At the PBEsol+D3(BJ) level, Si substituting for Al in Ga2AlP2As (P3m1) (1 in 4) (remark: doubtful) shows an energy of substitution of 1.4 eV.